Crystal	Case	Functional	Remark	IAO-derived net atomic charge q(Al) in the ground state [e]
bilayer of a-Al2O3 on top of a-InGaZnO4	Al atom (bonded to 4 O at 1.74 to 1.79 Å; 2.2 Å from the defect's centre; 0.1 Å into the amorphous InGaZnO4 from the interface) at an O vacancy (charge 0; 0.2 Å into the amorphous InGaZnO4 from the interface) in a stack	DFT-HSE06	one small model of the interface	1.24
slab of Al0.25Ga0.75N with Si3N4-covered polar faces	Al atom (bonded to 3 N at 1.80 to 2.06 Å and 1 Si at 2.55 Å; 2.7 Å from the defect's centre; 0.6 Å into the Al0.25Ga0.75N from the interface at the N face (000-1) of Al0.25Ga0.75N) at an N vacancy (charge -1; 3.3 Å into the Al0.25Ga0.75N from the interface at the N face (000-1) of Al0.25Ga0.75N) in a stack	DFT-HSE06	one small model of the interface	0.81